MgMnV2O6 in C2/c | r2SCAN+U | width of the fully spin-polarized energy window below the VBM: 2.69 eV | spin splitting between the conduction band edges: 0.92 eV
Ba2CoReO6 in Fm-3m | r2SCAN+U | width of the fully spin-polarized energy window below the VBM: 2.01 eV | spin splitting between the conduction band edges: 0.26 eV
TaP2O7 in P21 | r²SCAN | width of the fully spin-polarized energy window below the VBM: 4.39 eV | spin splitting between the conduction band edges: 0.43 eV
NiSiF₆ in R3̄ | r2SCAN+U | width of the fully spin-polarized energy window below the VBM: 0.38 eV | spin splitting between the conduction band edges: 1.77 eV